Calculated properties

Compound  Space group  Functional  Result
AcH6Pd4  P1  r²SCAN  electrons per atom (filled shells, H 1s) 1.1; band centre from the Fermi level (filled shells, H 1s) -6.27 eV
AlBi3Te6  Cmc2_1  r2SCAN+rVV10  electrons per atom (filled shells, Te 5p) 4.4; band centre from the valence band top (filled shells, Te 5p) -2.13 eV
CoCu3La2  Pmm2  r²SCAN  electrons per atom (filled shells, La 5d) 2.4; band centre from the Fermi level (filled shells, La 5d) -2.20 eV; electrons per atom (filled shells, La 4f) 0.2; band centre from the Fermi level (filled shells, La 4f) -1.79 eV; electrons per atom (filled shells, Co 3d) 7.8; band centre from the Fermi level (filled shells, Co 3d) -1.89 eV
AgPt2Se4  P2/m  r²SCAN  electrons per atom (filled shells, Ag 4d) 9.8; band centre from the valence band top (filled shells, Ag 4d) -3.74 eV; electrons per atom (filled shells, Pt 5d) 8.5; band centre from the valence band top (filled shells, Pt 5d) -3.66 eV; electrons per atom (filled shells, Se 4p) 4.4; band centre from the valence band top (filled shells, Se 4p) -3.50 eV
BiCa2O6Ta  Cmc2_1  r²SCAN  electrons per atom (filled shells, Bi 6s) 1.7; band centre from the valence band top (filled shells, Bi 6s) -7.94 eV; electrons per atom (filled shells, Bi 6p) 1.4; band centre from the valence band top (filled shells, Bi 6p) -3.14 eV; electrons per atom (filled shells, Ta 5d) 2.6; band centre from the valence band top (filled shells, Ta 5d) -3.68 eV
AuPtY  I4mm  r²SCAN  electrons per atom (filled shells, Y 4d) 2.1; band centre from the Fermi level (filled shells, Y 4d) -2.82 eV; electrons per atom (filled shells, Pt 5d) 9.1; band centre from the Fermi level (filled shells, Pt 5d) -2.56 eV; electrons per atom (filled shells, Au 5d) 9.6; band centre from the Fermi level (filled shells, Au 5d) -4.57 eV
B4Nb3Ru10Y3  Amm2  r²SCAN  electrons per atom (filled shells, B 2p) 2.4; band centre from the Fermi level (filled shells, B 2p) -3.81 eV
Ga3Ir2NiZr3  P-62m  r²SCAN  electrons per atom (filled shells, Zr 4d) 3.0; band centre from the Fermi level (filled shells, Zr 4d) -2.72 eV; electrons per atom (filled shells, Ni 3d) 8.8; band centre from the Fermi level (filled shells, Ni 3d) -2.05 eV; electrons per atom (filled shells, Ir 5d) 7.9; band centre from the Fermi level (filled shells, Ir 5d) -3.21 eV
InLa2Pd4Sb3  P-4m2  r²SCAN  electrons per atom (filled shells, In 5s) 1.2; band centre from the Fermi level (filled shells, In 5s) -5.83 eV; electrons per atom (filled shells, In 5p) 2.1; band centre from the Fermi level (filled shells, In 5p) -3.09 eV; electrons per atom (filled shells, Sb 5s) 1.5; band centre from the Fermi level (filled shells, Sb 5s) -10.03 eV
CoMgZn2  I4/mmm  r²SCAN  electrons per atom (filled shells, Co 3d) 8.1; band centre from the Fermi level (filled shells, Co 3d) -1.92 eV; electrons per atom (filled shells, Zn 3d) 10; band centre from the Fermi level (filled shells, Zn 3d) -7.47 eV
La5N6Nb  C2/m  r²SCAN  electrons per atom (filled shells, La 5d) 1.5; band centre from the Fermi level (filled shells, La 5d) -2.95 eV; electrons per atom (filled shells, La 4f) 0.2; band centre from the Fermi level (filled shells, La 4f) -2.46 eV; electrons per atom (filled shells, Nb 4d) 2.9; band centre from the Fermi level (filled shells, Nb 4d) -3.86 eV
HNi2O6Te  P1  r2SCAN+U  electrons per atom (filled shells, Ni 3d) 8.1; band centre from the valence band top (filled shells, Ni 3d) -3.05 eV; electrons per atom (filled shells, H 1s) 0.3; band centre from the valence band top (filled shells, H 1s) -6.82 eV; electrons per atom (filled shells, Te 5s) 0.7; band centre from the valence band top (filled shells, Te 5s) -9.88 eV
GaIn8  I4/mmm  r²SCAN  electrons per atom (filled shells, In 5s) 1.3; band centre from the Fermi level (filled shells, In 5s) -4.51 eV; electrons per atom (filled shells, In 5p) 1.7; band centre from the Fermi level (filled shells, In 5p) -3.76 eV; electrons per atom (filled shells, Ga 4s) 1.4; band centre from the Fermi level (filled shells, Ga 4s) -4.92 eV
Ba2Pt4In3Bi  P-4m2  r²SCAN  electrons per atom (filled shells, Ba 5p) 6.0; band centre from the Fermi level (filled shells, Ba 5p) -13.57 eV; electrons per atom (filled shells, Pt 5d) 9.2; band centre from the Fermi level (filled shells, Pt 5d) -2.94 eV; electrons per atom (filled shells, In 5s) 1.4; band centre from the Fermi level (filled shells, In 5s) -5.65 eV
cubic CdO2  -  r²SCAN  electrons per atom (filled shells, Cd 4d) 10; band centre from the valence band top (filled shells, Cd 4d) -7.47 eV; electrons per atom (filled shells, O 2p) 4.6; band centre from the valence band top (filled shells, O 2p) -4.03 eV
K4P3  Cmcm  r2SCAN+rVV10  electrons per atom (filled shells, K 3p) 6.0; band centre from the Fermi level (filled shells, K 3p) -15.15 eV; electrons per atom (filled shells, P 3p) 4.1; band centre from the Fermi level (filled shells, P 3p) -2.50 eV
Pd4Pt5Cu  P4/mmm  r²SCAN  electrons per atom (filled shells, Pd 4d) 9.2; band centre from the Fermi level (filled shells, Pd 4d) -2.81 eV; electrons per atom (filled shells, Pt 5d) 9.0; band centre from the Fermi level (filled shells, Pt 5d) -3.12 eV; electrons per atom (filled shells, Cu 3d) 9.7; band centre from the Fermi level (filled shells, Cu 3d) -2.42 eV
C10H6Br2O  P212121  r2SCAN+rVV10  electrons per atom (filled shells, C 2p) 2.7; band centre from the valence band top (filled shells, C 2p) -5.12 eV; electrons per atom (filled shells, H 1s) 0.6; band centre from the valence band top (filled shells, H 1s) -6.29 eV; electrons per atom (filled shells, O 2p) 4.6; band centre from the valence band top (filled shells, O 2p) -5.74 eV
AgAu2Ga  P4/mmm  r²SCAN  electrons per atom (filled shells, Ga 4p) 2.4; band centre from the Fermi level (filled shells, Ga 4p) -4.17 eV
BaBi2MgSr  Cmc2_1  r2SCAN+rVV10  electrons per atom (filled shells, Ba 5p) 6.0; band centre from the valence band top (filled shells, Ba 5p) -13.94 eV; electrons per atom (filled shells, Bi 6s) 1.8; band centre from the valence band top (filled shells, Bi 6s) -10.17 eV; electrons per atom (filled shells, Bi 6p) 4.9; band centre from the valence band top (filled shells, Bi 6p) -1.58 eV
AgAuLaSn  F-43m  r²SCAN  electrons per atom (filled shells, Au 5d) 9.6; band centre from the Fermi level (filled shells, Au 5d) -4.76 eV; electrons per atom (filled shells, Sn 5s) 1.5; band centre from the Fermi level (filled shells, Sn 5s) -7.42 eV; electrons per atom (filled shells, Sn 5p) 2.9; band centre from the Fermi level (filled shells, Sn 5p) -2.73 eV
Mg4PdSn3  P4/mmm  r²SCAN  electrons per atom (filled shells, Pd 4d) 9.7; band centre from the Fermi level (filled shells, Pd 4d) -3.23 eV; electrons per atom (filled shells, Sn 5s) 1.7; band centre from the Fermi level (filled shells, Sn 5s) -7.19 eV; electrons per atom (filled shells, Sn 5p) 3.3; band centre from the Fermi level (filled shells, Sn 5p) -3.11 eV
Sc3Ga3Al2  Cmcm  r²SCAN  electrons per atom (filled shells, Al 3p) 2.3; band centre from the Fermi level (filled shells, Al 3p) -3.53 eV
VMnNiPt  Pmmm  r²SCAN  electrons per atom (filled shells, V 3d) 3.9; band centre from the Fermi level (filled shells, V 3d) -2.13 eV; electrons per atom (filled shells, Mn 3d) 5.7; band centre from the Fermi level (filled shells, Mn 3d) -2.74 eV; electrons per atom (filled shells, Ni 3d) 8.8; band centre from the Fermi level (filled shells, Ni 3d) -2.03 eV
GaLa5Zn2  I4/mcm  r²SCAN  electrons per atom (filled shells, Ga 4s) 1.2; band centre from the Fermi level (filled shells, Ga 4s) -5.75 eV; electrons per atom (filled shells, Ga 4p) 2.2; band centre from the Fermi level (filled shells, Ga 4p) -1.19 eV
GaMoO6Sr2  P2_1/c  r2SCAN+U  electrons per atom (filled shells, O 2p) 5.1; band centre from the valence band top (filled shells, O 2p) -3.71 eV
CuSe4Te  P2/c  r2SCAN+rVV10  electrons per atom (filled shells, Cu 3d) 9.7; band centre from the Fermi level (filled shells, Cu 3d) -2.31 eV; electrons per atom (filled shells, Te 5s) 2.0; band centre from the Fermi level (filled shells, Te 5s) -11.16 eV; electrons per atom (filled shells, Te 5p) 3.6; band centre from the Fermi level (filled shells, Te 5p) -3.30 eV
CuRh4Sc5  P4/mmm  r²SCAN  electrons per atom (filled shells, Sc 3d) 1.8; band centre from the Fermi level (filled shells, Sc 3d) -2.49 eV; electrons per atom (filled shells, Rh 4d) 8.4; band centre from the Fermi level (filled shells, Rh 4d) -2.86 eV; electrons per atom (filled shells, Cu 3d) 9.7; band centre from the Fermi level (filled shells, Cu 3d) -3.26 eV
TaO(PO4)  Pnma  r²SCAN  electrons per atom (filled shells, Ta 5d) 2.3; band centre from the valence band top (filled shells, Ta 5d) -4.27 eV; electrons per atom (filled shells, P 3p) 1.0; band centre from the valence band top (filled shells, P 3p) -5.51 eV; electrons per atom (filled shells, O 2p) 5.0; band centre from the valence band top (filled shells, O 2p) -2.99 eV
Fr2MnTe2  Ibam  r2SCAN+rVV10  electrons per atom (filled shells, Mn 3d) 5.4; band centre from the valence band top (filled shells, Mn 3d) -2.59 eV; electrons per atom (filled shells, Te 5s) 1.8; band centre from the valence band top (filled shells, Te 5s) -10.03 eV; electrons per atom (filled shells, Te 5p) 5.2; band centre from the valence band top (filled shells, Te 5p) -1.32 eV
Cd3LaP3  P6_3/mmc  r²SCAN  electrons per atom (filled shells, La 5d) 2.0; electrons per atom (filled shells, La 4f) 0.2; band centre from the valence band top (filled shells, La 4f) -1.80 eV; electrons per atom (filled shells, Cd 4d) 10; band centre from the valence band top (filled shells, Cd 4d) -8.90 eV; electrons per atom (filled shells, P 3p) 4.4
CsI4Na2Rb  P2/m  r2SCAN+rVV10  electrons per atom (filled shells, Cs 5p) 6.0; band centre from the valence band top (filled shells, Cs 5p) -7.05 eV; electrons per atom (filled shells, Rb 4p) 6.0; band centre from the valence band top (filled shells, Rb 4p) -9.74 eV; electrons per atom (filled shells, I 5p) 5.7; band centre from the valence band top (filled shells, I 5p) -0.69 eV